Computed values

At the PBEsol+D3 level, InAl3P2Sb2(11-20) surface (space group R3m) (4.2 Å thick) shows an ionization potential of 5.35 eV. At the N12 level, NiGeO3(0001) surface (space group R-3) (13.6 Å thick) shows an ionization potential of 5.20 eV. According to r2SCAN, ZnInGeAs3(010) surface (space group Cm) (6.1 Å thick) has an ionization potential of 5.14 eV. At the r2SCAN level, CuGe3As4(110) surface (space group Pmn2_1) (10.4 Å thick) shows an ionization potential of 4.82 eV. According to HSE03+SOC, GaAl3PSb3(11-20) surface (space group R3m) (6.4 Å thick) (remark: doubtful: this k-mesh is coarse for a metal) has an ionization potential of 5.30 eV. According to PBEsol, BaMgO2(001) surface (space group Pnma) (12.0 Å thick) has an ionization potential of 4.91 eV. At the PBEsol level, Al6AsSb5(100) surface (space group C2) (19.3 Å thick) shows an ionization potential of 4.92 eV. According to PBEsol, rocksalt AgCl(001) surface (13.6 Å thick) has an ionization potential of 5.30 eV. Experimentally, AgCl (Fm-3m) has an ionisation energy of 6 eV (photoemission threshold). At the HSE06 level, Pb3CdSnS5(11-20) surface (space group R3m) (8.2 Å thick) shows an ionization potential of 5.04 eV. At the r2SCAN level, SnGe2(001) surface (space group I4_1/amd) (H-terminated 9.0 Å slab) shows an ionization potential of 4.72 eV. According to r2SCAN, CuSiAsS(11-20) surface (space group R3m) (3.8 Å thick) has an ionization potential of 5.50 eV. According to SCAN, alpha-Mg2C3(001) surface (3.7 Å thick) has an ionization potential of 3.98 eV.